{"formula": "amorphous In-Ga-Zn oxide (In:Ga:Zn = 1:3:2)", "case": "O atom (bonded to 2 Ga and 1 Zn; 2.48 Å from the defect) at interstitial H (charge -1; as H on metal; nearest metals Zn at 1.6 Å, Ga at 1.9 Å, Ga at 2.7 Å, Zn at 2.7 Å and Zn at 3.6 Å)", "xc": "DFT-r2SCAN", "remark": "not checked against measurements; a learned potential made the glass; usually not the lowest form at this charge; without the cell's charged background, about 0.2 eV higher per unit of positive charge; with the core hole its sign may differ", "O 1s binding energy shift in the initial-state approximation, relative to the O mean in the pristine film [eV]": -0.33, "initial-state O 1s core-level shift (CLS) from the same atom's binding energy in the pristine structure [eV]": -0.19}
{"formula": "amorphous In-Ga-Zn oxide (In:Ga:Zn = 2:3:1)", "case": "O atom (bonded to 1 In and 2 Ga; 3.69 Å from the defect) at interstitial H (charge +1; as a hydroxyl; nearest metals Ga at 2.4 Å, Ga at 2.7 Å, Ga at 2.7 Å, Ga at 3.4 Å and In at 3.5 Å)", "xc": "DFT-r2SCAN", "remark": "not checked against measurements; a learned potential made the glass; without the cell's charged background, about 0.2 eV higher per unit of positive charge; with the core hole its sign may differ", "O 1s binding energy shift in the initial-state approximation, relative to the O mean in the pristine film [eV]": -0.05, "initial-state O 1s core-level shift (CLS) from the same atom's binding energy in the pristine structure [eV]": 0.21}
{"formula": "amorphous Ga2O3", "case": "O atom (neighbours Ga at 1.86 Å (which has 4 O), Ga at 1.88 Å (4 O), Ga at 1.91 Å (4 O); 3.26 Å from the defect) at an O vacancy holding one H (charge +1; as H on metal; the missing O was bonded to 3 Ga; nearest metals Ga at 1.9 Å, Ga at 2.1 Å, Ga at 2.1 Å, Ga at 3.0 Å and Ga at 3.2 Å)", "xc": "DFT-r2SCAN", "remark": "not checked against measurements; a learned potential made the glass; without the cell's charged background, about 0.2 eV higher per unit of positive charge; with the core hole its sign may differ", "O 1s binding energy shift in the initial-state approximation, relative to the O mean in the pristine film [eV]": 0.34, "initial-state O 1s core-level shift (CLS) from the same atom's binding energy in the pristine structure [eV]": 0.63}
{"formula": "amorphous In-Zn oxide (In:Zn = 1:3)", "case": "O atom (of a hydroxyl; neighbours Zn at 2.03 Å (which has 5 O), In at 2.23 Å (5 O); H at 0.977 Å; 0.98 Å from the defect) at two interstitial H from a split H2 (charge 0; as one H on metal and a hydroxyl; the metals nearest to either H are Zn at 1.6 Å, Zn at 1.7 Å, Zn at 2.5 Å, Zn at 2.5 Å and In at 2.7 Å)", "xc": "DFT-r2SCAN", "remark": "not checked against measurements; a learned potential made the glass; includes a lasting rearrangement of the glass; with the core hole its sign may differ", "O 1s binding energy shift in the initial-state approximation, relative to the O mean in the pristine film [eV]": 0.43, "initial-state O 1s core-level shift (CLS) from the same atom's binding energy in the pristine structure [eV]": 0.53}
{"formula": "low-density a-InGaZnO4 model with ρ = 4.75 g·cm⁻³", "case": "O atom (bonded to 1 In, 1 Ga and 2 Zn; 3.07 Å from the defect) at an O vacancy holding one H (charge -1; as H on metal; the missing O was bonded to 3 In; nearest metals In at 1.7 Å, In at 1.7 Å, In at 2.2 Å, Zn at 3.1 Å and Zn at 3.3 Å)", "xc": "DFT-r2SCAN", "remark": "not checked against measurements; a learned potential made the glass; it may ionize in a larger cell; metals trap two of the electrons, and in HSE06 such forms are almost never as stable as charge +1; without the cell's charged background, about 0.2 eV higher per unit of positive charge; with the core hole its sign may differ", "O 1s binding energy shift in the initial-state approximation, relative to the O mean in the pristine film [eV]": 0.18, "initial-state O 1s core-level shift (CLS) from the same atom's binding energy in the pristine structure [eV]": -0.27}
{"formula": "amorphous InZnO_x (In/Zn = 1/2)", "case": "O atom (neighbours Zn at 1.90 Å (which has 4 O), Zn at 1.92 Å (4 O), Zn at 1.96 Å (4 O), Zn at 2.16 Å (4 O); 3.8 Å from the defect) at an O vacancy holding one H (charge -1; as H on metal; the missing O was bonded to 2 In and 2 Zn; nearest metals Zn at 1.9 Å, In at 1.9 Å, Zn at 2.4 Å, In at 2.6 Å and Zn at 3.0 Å)", "xc": "DFT-r2SCAN", "remark": "not checked against measurements; a learned potential made the glass; it may ionize in a larger cell; metals trap two of the electrons, and in HSE06 such forms are almost never as stable as charge +1; without the cell's charged background, about 0.2 eV higher per unit of positive charge; with the core hole its sign may differ", "O 1s binding energy shift in the initial-state approximation, relative to the O mean in the pristine film [eV]": -0.04, "initial-state O 1s core-level shift (CLS) from the same atom's binding energy in the pristine structure [eV]": 0.35}
{"formula": "amorphous In-Ga oxide (In:Ga = 3:1)", "case": "O atom (bonded to 2 In and 1 Ga; 2.78 Å from the defect) at an O vacancy (charge 0; the missing O was bonded to 2 In and 1 Ga; nearest metals In at 1.9 Å, In at 2.1 Å, Ga at 2.1 Å, In at 3.4 Å and In at 3.5 Å)", "xc": "DFT-r2SCAN", "remark": "not checked against measurements; a learned potential made the glass; it may ionize in a larger cell; with the core hole its sign may differ", "O 1s binding energy shift in the initial-state approximation, relative to the O mean in the pristine film [eV]": -0.12, "initial-state O 1s core-level shift (CLS) from the same atom's binding energy in the pristine structure [eV]": 0.28}
{"formula": "amorphous InZnO_x (In/Zn = 2/1)", "case": "O atom (bonded to 3 In and 1 Zn; 3.52 Å from the defect) at an O vacancy (charge 0; the missing O was bonded to 3 In; nearest metals In at 1.6 Å, In at 2.0 Å, In at 2.1 Å, Zn at 3.6 Å and Zn at 3.6 Å)", "xc": "DFT-r2SCAN", "remark": "not checked against measurements; a learned potential made the glass; with the core hole its sign may differ", "O 1s binding energy shift in the initial-state approximation, relative to the O mean in the pristine film [eV]": 0.46, "initial-state O 1s core-level shift (CLS) from the same atom's binding energy in the pristine structure [eV]": 0.16}